First-principles data

Calculations on orthorhombic Li₂Al₂SeS₃ in Amm2 (P1 order with 50% unlike pairs) with SOGGA11-X (remark: doubtful: it includes the strain energy of another functional's geometry) yield a relative energy E_rel (reference: C2 ordering) of 135.8 meV per atom.

With GFN1-xTB (tight binding), we obtain for trigonal SnGe₄Si₇ in P3m1 (-1.5% biaxial strain in the (0001) plane) a cell volume per atom of 22.9 A^3/atom.